Calculated properties

1. amorphous InGaZnO4 quenched at 3 K/ps, O atom (bonded to 2 Ga and 1 Zn; 3.57 Å from the defect) at an O vacancy (charge 0; the missing O was bonded to 1 In, 1 Ga and 1 Zn; nearest metals Ga at 1.5 Å, Zn at 1.8 Å, In at 1.8 Å, In at 3.4 Å and Zn at 3.4 Å): LAK on r2SCAN geometries (remark: such values missed their lab check; a learned potential made the glass) nuclear quadrupole coupling constant C_Q of ¹⁷O 4.21 MHz